First-principles data

At the DD-r2SCAN level, Mn on Hf's site in monoclinic HfO2 [P21/c] (in its lowest form at each charge) (remark: the supercell may bias an open shell's anisotropy; not checked against measurements) shows a slope of defect formation energy vs. (001) biaxial tensile strain, charge state -2, Fermi level at VBM of -113 meV/% and a dE_f/dε (uniaxial stress ∥ [100], tensile ε > 0, q = -2, E_F = E_VBM) of -109 meV/%.
At the hybrid DFT (HSE06) level, Hg on Ga's site in beta-Ga2O3 [C2/m] (in its lowest form at each charge) (remark: the supercell may bias an open shell's anisotropy; not checked against measurements) shows a dE_f/dε for biaxial strain in the (001) plane, tension positive, q = 0 of -194 meV/% and a ∂E_form/∂ε for [100] uniaxial loading with free lateral relaxation, tensile strain positive, charge 0 of -17 meV/%.
According to DFT (r2SCAN), a substitutional Fe impurity at the Hf site in Hf1 O4 Zr1 [Pc] (atomically ordered alloy, global-minimum geometry for each charge state q) (remark: the supercell may bias an open shell's anisotropy; not checked against measurements) has a slope of defect formation energy vs. (001) biaxial tensile strain, charge state -1, Fermi level at VBM of 24 meV/% and a dE_f/dε (uniaxial stress ∥ [100], tensile ε > 0, q = -1, E_F = E_VBM) of 16 meV/%.
At the DD-r2SCAN level, a defect pair of an Al vacancy defect and a substitutional N impurity at the O site in theta-Al2O3 [C2/m] (ground-state configuration in each charge state) (remark: the supercell may bias an open shell's anisotropy; not checked against measurements) shows a slope of defect formation energy vs. (001) biaxial tensile strain, charge state +1, Fermi level at VBM of 104 meV/% and a dE_f/dε (uniaxial stress ∥ [100], tensile ε > 0, q = +1, E_F = E_VBM) of 44 meV/%.
At the DFT (r2SCAN) level, a substitutional W impurity at the Zr site in m-ZrO2 (ground-state configuration in each charge state) (remark: the supercell may bias an open shell's anisotropy; not checked against measurements) shows a slope of defect formation energy vs. (001) biaxial tensile strain, charge state +1, Fermi level at VBM of 124 meV/% and a dE_f/dε (uniaxial stress ∥ [100], tensile ε > 0, q = +1, E_F = E_VBM) of 63 meV/%.
According to hybrid DFT (HSE06), a defect pair of a N vacancy defect and a substitutional Mg impurity at the Si site in beta-Si3N4 [P63/m] (ground-state configuration in each charge state) (remark: the supercell may bias an open shell's anisotropy; not checked against measurements) has a slope of defect formation energy vs. (001) biaxial tensile strain, charge state -2, Fermi level at VBM of -163 meV/%, a lowest slope of formation energy vs. tensile strain among defect orientations, uniaxial stress along [100], charge -2, Fermi level at the valence band maximum of -129 meV/% and a maximum strain derivative of the defect formation energy over orientations, uniaxial tension along [100], charge state -2, Fermi level at the VBM of 12 meV/%.
At the HSEsol level, a defect pair of a Mg vacancy defect and a substitutional B impurity at the Mg site in Mg1 O1 (ground-state configuration in each charge state) (remark: the supercell may bias an open shell's anisotropy; not checked against measurements) shows a biaxial strain coefficient of the defect formation energy ((001) plane, tensile positive), lowest value over all orientations, charge state 0 of -24 meV/%, a max. slope of formation energy vs. (001) biaxial tensile strain across orientational variants of the defect, charge 0 of 12 meV/%, a rate of change of the formation energy with uniaxial-stress tensile strain along [110], q = 0, lowest value over orientations of -33 meV/% and a rate of change of the formation energy with uniaxial-stress tensile strain along [110], q = 0, highest value over orientations of 41 meV/%.
At the hybrid DFT (HSE06) level, Zn on Ga's site in InGaZnO4 [P2/m] (with its cations ordered, in its lowest form at each charge) (remark: the supercell may bias an open shell's anisotropy; not checked against measurements) shows a dE_f/dε for biaxial strain in the (001) plane, tension positive, q = 0 of -43 meV/% and a ∂E_form/∂ε for [100] uniaxial loading with free lateral relaxation, tensile strain positive, charge 0 of -15 meV/%.
At the DFT (r2SCAN) level, the F interstitial in α-quartz SiO2 (ground-state configuration in each charge state) (remark: the supercell may bias an open shell's anisotropy; not checked against measurements) shows a dE_f/dε for biaxial strain in the (001) plane, tension positive, q = 0 of -106 meV/%, a rate of change of the formation energy with uniaxial-stress tensile strain along [100], q = 0, lowest value over orientations of -91 meV/% and a rate of change of the formation energy with uniaxial-stress tensile strain along [100], q = 0, highest value over orientations of -18 meV/%.